C3H8N4O2 (P21/c, No. 14) by r²SCAN+SOC → SOC-induced valence-band spin splitting 0.00 meV, valence-band spin-splitting coefficient α 0.00 eV Å, CB spin splitting 0.00 meV, spin-splitting coefficient α_CB 0.00 eV Å
KGe3TaO9 (P-6c2) by r²SCAN+SOC → SOC-induced valence-band spin splitting 0.00 meV, CB spin splitting 0.00 meV
Rb3H6TeO6Cl3 (R-3c, No. 167) by r²SCAN+SOC → SOC-induced valence-band spin splitting 0.00 meV, valence-band spin-splitting coefficient α 0.00 eV Å, CB spin splitting 0.00 meV, spin-splitting coefficient α_CB 0.00 eV Å
(ClF2)(BF4) (P21/c, No. 14) by r²SCAN+SOC → SOC-induced valence-band spin splitting 0.00 meV, valence-band spin-splitting coefficient α 0.00 eV Å, CB spin splitting 0.00 meV, spin-splitting coefficient α_CB 0.00 eV Å
Ta2Ir2SnSi (Pm, No. 6) by r²SCAN+SOC → SOC-induced valence-band spin splitting 34 meV, valence-band spin-splitting coefficient α 0.29 eV Å, CB spin splitting 0.00 meV, spin-splitting coefficient α_CB 0.10 eV Å
Ba2In2O5 (P4/mmm) by r²SCAN+SOC → SOC-induced valence-band spin splitting 0.00 meV, valence-band spin-splitting coefficient α 0.00 eV Å, CB spin splitting 0.00 meV, spin-splitting coefficient α_CB 0.00 eV Å
whewellite (CaC2O4·H2O) by r²SCAN+SOC → SOC-induced valence-band spin splitting 0.00 meV, valence-band spin-splitting coefficient α 0.00 eV Å, CB spin splitting 0.00 meV, spin-splitting coefficient α_CB 0.00 eV Å
Rb3NbTe2Se2 (Fmm2) by r²SCAN+SOC → SOC-induced valence-band spin splitting 3 meV, valence-band spin-splitting coefficient α 0.06 eV Å, CB spin splitting 0.00 meV, spin-splitting coefficient α_CB 0.09 eV Å
PbGeF6 (R-3, No. 148) by r²SCAN+SOC → SOC-induced valence-band spin splitting 0.00 meV, valence-band spin-splitting coefficient α 0.00 eV Å, CB spin splitting 0.00 meV, spin-splitting coefficient α_CB 0.00 eV Å
Ag2HgSiS4 (I-42m, No. 121) by r²SCAN+SOC → SOC-induced valence-band spin splitting 4 meV, valence-band spin-splitting coefficient α 0.18 eV Å, CB spin splitting 0.00 meV
Al(TeO3)F (P21/c) by r²SCAN+SOC → SOC-induced valence-band spin splitting 0.00 meV, valence-band spin-splitting coefficient α 0.00 eV Å, CB spin splitting 0.00 meV, spin-splitting coefficient α_CB 0.00 eV Å
C8H13NO3S (P21) by r²SCAN+SOC → SOC-induced valence-band spin splitting 0.00 meV, CB spin splitting 0.00 meV
Rb3Y2BiSe6 (C2/m, No. 12) by r²SCAN+SOC → SOC-induced valence-band spin splitting 0.00 meV, valence-band spin-splitting coefficient α 0.00 eV Å, CB spin splitting 0.00 meV, spin-splitting coefficient α_CB 0.00 eV Å
KAlP4O12 (C2/m) by r²SCAN+SOC → SOC-induced valence-band spin splitting 0.00 meV, valence-band spin-splitting coefficient α 0.00 eV Å, CB spin splitting 0.00 meV, spin-splitting coefficient α_CB 0.00 eV Å
CuGa5S8 (C2) by r²SCAN+SOC → SOC-induced valence-band spin splitting 0.00 meV, valence-band spin-splitting coefficient α 0.05 eV Å, CB spin splitting 0.00 meV
NaBi2PaS6 (R3, No. 146) by r²SCAN+SOC → SOC-induced valence-band spin splitting 13 meV, valence-band spin-splitting coefficient α 0.26 eV Å, CB spin splitting 270 meV, spin-splitting coefficient α_CB 1.3 eV Å
Na3Ca2TaO6 (Fddd, No. 70) by r²SCAN+SOC → SOC-induced valence-band spin splitting 0.00 meV, valence-band spin-splitting coefficient α 0.00 eV Å, CB spin splitting 0.00 meV, spin-splitting coefficient α_CB 0.00 eV Å
K4HfO4 (P-1, No. 2) by r²SCAN+SOC → SOC-induced valence-band spin splitting 0.00 meV, valence-band spin-splitting coefficient α 0.00 eV Å, CB spin splitting 0.00 meV, spin-splitting coefficient α_CB 0.00 eV Å
RaBeSiO4 (Cm, No. 8) by r²SCAN+SOC → SOC-induced valence-band spin splitting 10 meV, CB spin splitting 0.00 meV, spin-splitting coefficient α_CB 0.06 eV Å
InAlO3 (P63/mmc) by r²SCAN+SOC → SOC-induced valence-band spin splitting 0.00 meV, valence-band spin-splitting coefficient α 0.00 eV Å, CB spin splitting 0.00 meV, spin-splitting coefficient α_CB 0.00 eV Å
Zn3In2Te6 (R3, No. 146) by r²SCAN+SOC → SOC-induced valence-band spin splitting 0.00 meV, valence-band spin-splitting coefficient α 0.09 eV Å, CB spin splitting 0.00 meV, spin-splitting coefficient α_CB 0.20 eV Å
Ba2HgZnO2Se2 (P3m1, No. 156) by r²SCAN+SOC → SOC-induced valence-band spin splitting 0.00 meV, CB spin splitting 0.00 meV, spin-splitting coefficient α_CB 0.27 eV Å
IrAsS (Pca21, No. 29) by r²SCAN+SOC → SOC-induced valence-band spin splitting 110 meV, CB spin splitting 11 meV, spin-splitting coefficient α_CB 0.24 eV Å
RhPBr2 (P3m1, No. 156) by r²SCAN+SOC → SOC-induced valence-band spin splitting 0.00 meV, CB spin splitting 61 meV